First-principles data

Compound & Space group & System & Functional & Remark & Result \\
\hline
La2SSe2 & P-6m2, No. 187 & biaxial ε∥ = -1.2%, (10-10) plane & DFT (PBE) & - & lowest zone-center optical phonon frequency (negative if imaginary) -45.57 cm^-1 \\
GeNi2Pt2Si & Cm, No. 8 & - & SevenNet-l3i5 (machine-learned potential) & doubtful: it relaxed to a cell whose proportions differ from the given one's by over 8% & lowest zone-center optical phonon frequency (negative if imaginary) 34.90 cm^-1 \\
PtSnY & F-43m, No. 216 & - & PET-OMat-S (machine-learned potential) & - & lowest zone-center optical phonon frequency (negative if imaginary) 87.12 cm^-1 \\
C & - & sheet, +4.8% uniaxial strain in its plane, at right angles to a shortest lattice vector, other dimensions held & SCC-DFTB+LJ (tight binding) & - & lowest zone-center optical phonon frequency (negative if imaginary) 802.0 cm^-1 \\
GaInTe2 & P-6m2, No. 187 & - & PBE+D3(BJ) & - & lowest zone-center optical phonon frequency (negative if imaginary) 22.32 cm^-1 \\
C2SiTi & P3m1, No. 156 & biaxial ε∥ = +2.4%, (0001) plane & DFT (PBE) & - & lowest zone-center optical phonon frequency (negative if imaginary) 59.43 cm^-1; ε∞ (isotropic average) 12.62; orientationally averaged refractive index in the long-wavelength limit 3.553 \\
HfMoN3Zr & P-3m1, No. 164 & - & PET-OMat-S (machine-learned potential) & - & lowest zone-center optical phonon frequency (negative if imaginary) 72.93 cm^-1 \\
chalcopyrite CuGaSe2 & - & at p = 2 GPa & DFT (PBEsol) & - & lowest zone-center optical phonon frequency (negative if imaginary) 58.47 cm^-1 \\
AsBaNbO6 & P312, No. 149 & - & MACE-MPA-0 (machine-learned potential) & - & lowest zone-center optical phonon frequency (negative if imaginary) 70.19 cm^-1 \\
GeNi3PtSi & P3m1, No. 156 & - & PET-OMat-S (machine-learned potential) & - & lowest zone-center optical phonon frequency (negative if imaginary) 81.82 cm^-1 \\
SnO2 & P6222 & - & CHGNet 0.3.0 (machine-learned potential) & - & lowest zone-center optical phonon frequency (negative if imaginary) -82.60 cm^-1 \\
HfSnSi2O8 & I-4m2 & - & DFT (PBEsol) & - & lowest zone-center optical phonon frequency (negative if imaginary) 134.5 cm^-1 \\
β-AlLi & Fd-3m, No. 227 & biaxial ε∥ = -1.5%, (001) plane & revPBE & - & lowest zone-center optical phonon frequency (negative if imaginary) 271.0 cm^-1 \\
CdPbSe2 & R-3m, No. 166 & - & DFT (PBEsol) & - & lowest zone-center optical phonon frequency (negative if imaginary) 62.82 cm^-1 \\
Al2Au2Th & P4/nmm, No. 129 & biaxial ε∥ = +0.75%, (110) plane & PET-OMat-S (machine-learned potential) & - & lowest zone-center optical phonon frequency (negative if imaginary) 54.90 cm^-1 \\
O3SnZr & R3m, No. 160 & - & SevenNet-l3i5 (machine-learned potential) & - & lowest zone-center optical phonon frequency (negative if imaginary) 130.1 cm^-1 \\